First-principles data

With r2SCAN, we obtain for the (100) facet of ZnSO<sub>4</sub> [Pnma, #62] (terminated by half a layer of Zn over 3 O, from the bulk band edges) an ionization potential (IP) of 7.5 eV.
Calculations on the (0001) surface of YZnPO [R-3m] (ending in Zn over P, from the bulk band edges) with r2SCAN yield an ionization potential (IP) of 4.4 eV.
Calculations on the (101) surface of YSbF8 [P21/m] (ending in 2 F over 2 F and F, from the bulk band edges) with HSE06 yield an ionization potential (IP) of 11.1 eV.
Calculations on the (100) surface of MgHg4S5 [I-4m2] (ending in MgHg4S5 over MgHg4S5, from the bulk band edges) with r2SCAN+rVV10 yield an ionization potential (IP) of 5.9 eV.
Calculations on the (110) surface of rock-salt YN [Fm-3m] (ending in half a plane of YN over YN, from the bulk band edges) with r2SCAN yield an ionization potential (IP) of 3.4 eV.
With r2SCAN, we obtain for the (001) surface of Y2GeO5 [C2/c] (ending in Y over O, from the bulk band edges) an ionization potential (IP) of 6.1 eV.
With HSE06, we obtain for the (102) facet of AgAuS<sub>4</sub> [P2/c, #13] (terminated by 2 S over AgAu, from the bulk band edges) an ionization potential (IP) of 6.1 eV.
With HSE06, we obtain for the (100) facet of Ba<sub>2</sub>Bi<sub>2</sub>O<sub>5</sub> [P2<sub>1</sub>/c, #14] (terminated by half a layer of O over Bi, from the bulk band edges) an ionization potential (IP) of 5.3 eV.